Simulation summary

formula & space group & system & observed & method & remark & result \\
\hline
InSc$_{2}$GaO$_{6}$ & R3, rhombohedral & - & - & DFT-PBE & doubtful: it includes the strain energy of another functional's geometry & energy of mixing from InGa3O6 and InSc3O6 in the R3 structure 18.88 meV/atom \\
Ge$_{3}$Sn$_{3}$P$_{5}$N$_{3}$ & P-6, hexagonal & - & - & PET-MAD-S 1.6 (machine-learned potential) & - & shear modulus (Hill average) 28.84 GPa; Young's modulus (Hill average) 71.85 GPa; elastic constant C11 82.20 GPa; elastic constant C12 27.45 GPa; elastic constant C13 16.86 GPa; elastic constant C33 144.8 GPa \\
RbAu (rubidium auride) & Pm-3m, cubic & (110) slab, 11.9 Å thick film & - & PW91 & doubtful: it includes the strain energy of another functional's geometry & surface energy 0.15 J/m2 \\
(100)-oriented Au$_{3}$CuSn$_{4}$ surface & C2/m, monoclinic & 16.1 Å thick film & - & DFT-PBEsol & - & work function 4.61 eV \\
BaHCl (barium hydride chloride) & P4/nmm, tetragonal & (100) slab, 11.1 Å thick film & - & DFT-HSE06 & - & theoretical smallest direct gap 4.573 eV \\
(11-20)-oriented Ga$_{3}$AlAs$_{4}$ surface & P3m1, trigonal & 10.0 Å thick film & - & PET-OMAD-S (machine-learned potential) & - & surface energy 0.62 J/m2 \\
Pd$_{4}$S (tetrapalladium sulfide) & P-42$_{1}$c, tetragonal & (100) slab, 5.1 Å thick film & - & DFT-PBEsol & - & work function 5.14 eV \\
Pb2SnS2Se & P3m1 & neutral S-on-Pb antisite (next to 3 S and 3 Se), 24-atom cell & - & HSE06@PBE & - & theoretical widest gap near the Fermi level 0.595 eV; theoretical gap between filled and empty levels 0.595 eV \\
Ge$_{4}$NF$_{4}$Cl & Cm, monoclinic & freestanding sheet, thickness 1 layer & - & rVV10 & doubtful & electron affinity 2.36 eV \\
(10-10)-oriented hcp ruthenium surface & P6$_{3}$/mmc, hexagonal & 4.6 Å thick film & work function = 4.6 eV (single crystal, (10-10) face, recommended from several methods) & AM05 & - & work function 4.67 eV \\
SnSi$_{5}$Ge$_{5}$C & Pm, monoclinic & - & - & DFT-r2SCAN & - & density of states within about 0.4 eV of the Fermi level 0.101 states/eV per atom \\
(010)-oriented MgCd$_{3}$O$_{4}$ surface & Amm2, orthorhombic & 13.0 Å thick film & - & PBE0@PBE & - & electron affinity 4.78 eV \\
Sr$_{2}$HfTiO$_{6}$ & Fm-3m, cubic & - & - & DFT-PBEsol & - & energy of formation -3.37 eV/atom \\
CdZnTe2 & Pmn21 & (100) surface, 4.5 Å film & - & PET-MAD-S 1.6+D3(BJ) (machine-learned potential) & - & surface energy 0.34 J/m2 \\
(110)-oriented zinc-blende SiGe surface & F-43m, cubic & H-terminated 13.7 Å slab & - & AM05 & - & ionization energy 4.31 eV \\
GeSiO$_{4}$ & Cmmm, orthorhombic & v$_\text{O}^{0}$ (next to 2 Ge and 1 Si), -1.5% biaxial strain in the (001) plane ({001} in the parent tetragonal cell), 24-atom supercell & - & DFT-PBEsol & - & mean outward shift of the defect site's first shell of neighbours -0.094 Å; largest shift of a host atom 0.177 Å \\
InGaN$_{2}$ & Pmc2$_{1}$, orthorhombic & v$_\text{Ga}^{0}$, supercell of 32 atoms & - & DFT-PBEsol & - & mean outward shift of the defect site's first shell of neighbours 0.252 Å; largest shift of a host atom 0.299 Å \\
(11-20)-oriented ZnSiSb$_{2}$ surface & R3m, rhombohedral & 10.7 Å thick film & - & DFT-PBEsol & - & work function 4.50 eV \\
CuIn2O4 & Fd-3m & neutral Cu vacancy, 28-atom cell, from the pure elements & - & MACE-MPA-0 (machine-learned potential) & - & defect formation energy 2.50 eV \\
(010)-oriented AgCu$_{2}$Sn surface & P2$_{1}$/m, monoclinic & 9.0 Å thick film & - & PBE+D3(BJ) & - & density of states within about 0.2 eV of the Fermi level 0.282 states/eV per atom \\
InGaSe2 & P63mc & sheet, 2 layers & - & DFT (LDA) & - & hole mass (harmonic mean over directions) 1.902 m_e \\
gamma-MoC & P-6m2 & (11-20) surface, 7.3 Å film & - & DFT-PBE & - & density of states within about 0.2 eV of the Fermi level 0.472 states/eV per atom \\
La$_{2}$B$_{4}$O$_{8}$BrCl & P1, triclinic & - & - & MACE-MPA-0 (machine-learned potential) & - & energy of formation -2.85 eV/atom \\
Fe$_{4}$AlGeO$_{8}$ & F-43m, cubic & - & - & DFT-PBE & - & density of states within about 0.4 eV of the Fermi level 0.412 states/eV per atom; spin polarisation near the Fermi level -99.33 %; largest spin moment on one atom 3.839 μB \\